formula  symmetry  case  functional  remark  surface energy [J/m²]
Y₅Ru₄Ni  P4/mmm  (110)-oriented surface, 7.1 Å film  OFR2  doubtful: it includes the strain energy of another functional's geometry  1.71
antifluorite Li₂O  -  (110)-oriented surface, 4.9 Å film  r²SCAN  -  1.12
HfVO4  P21/c  (001) surface, 9.7 Å film  GGA-PBEsol  -  0.99
HfZrAuAg  P4mm  (110)-oriented surface, 9.8 Å film  GGA-PBEsol  -  1.69
CsHS₂O₇  P-1  (001)-oriented surface, 8.6 Å film  HISS+SOC  doubtful: it includes the strain energy of another functional's geometry  0.13
TiMnCoGe  F-43m  (110) surface, 8.1 Å film  SevenNet-0 (machine-learned potential)  -  1.33
Rb₂TeO₂F₄  C2/m  (110)-oriented surface, 20.7 Å film  HSE  -  0.16
Pt₂Cu  Cmcm  (100)-oriented surface, 7.5 Å film  SevenNet-l3i5 (machine-learned potential)  -  1.46
ilmenite-type NiTiO₃  -  (11-20)-oriented surface, 10.0 Å film  LDA+U  not the ground state; doubtful: it includes the strain energy of another functional's geometry  1.72
Ga₃Al₂P₄Sb  Cm  (010)-oriented surface, 3.9 Å film  HSE  -  0.61
LaRuIn  P-62m  (10-10)-oriented surface, 19.3 Å film  HISS  doubtful: it includes the strain energy of another functional's geometry  0.87
BaZnInGa₂  Imm2  (100)-oriented surface, 11.3 Å film  PET-OMAD-S (machine-learned potential)  -  0.68
MgZrZn₂  Fm-3m  (110)-oriented surface, 16.1 Å film  HSEsol  doubtful: it includes the strain energy of another functional's geometry  1.36
SrZnGa  P6₃/mmc  (11-20)-oriented surface, 4.5 Å film  GGA-PBEsol  -  0.88
BeCd₃Te₄  I-42m  (100)-oriented surface, 12.5 Å film  WC  doubtful: it includes the strain energy of another functional's geometry  0.81
Mg2Zn3S4Te  R3m  (11-20) surface, 7.9 Å film  WC  doubtful: it includes the strain energy of another functional's geometry  0.37
Sc3Rh2In3  P-62m  (10-10) surface, 6.4 Å film  PET-OMAD-S (machine-learned potential)  -  1.57
Sc₂Co₂Zn  Immm  (100)-oriented surface, 5.9 Å film  rev-vdW-DF2  doubtful: it includes the strain energy of another functional's geometry  1.88
CsSnFBr₂  P2₁/m  (010)-oriented surface, 13.1 Å film  r²SCAN  -  0.16
LaScC  Pmmn  (010) surface, 9.2 Å film  vdW-DF3-opt1  doubtful: it includes the strain energy of another functional's geometry  1.02
Nb4W5Mo  P4/mmm  (110) surface, 9.0 Å film  AM05  doubtful: it includes the strain energy of another functional's geometry  3.23
FrGaSSe  P-1  (110)-oriented surface, 10.6 Å film  HSE  -  0.22
Zr₂TiGa₂  P4/mbm  (101)-oriented surface, 11.6 Å film  HISS  doubtful: it includes the strain energy of another functional's geometry  2.16
CaSn₂  R-3m  (11-20)-oriented surface, 4.4 Å film  GGA-PBEsol  -  0.71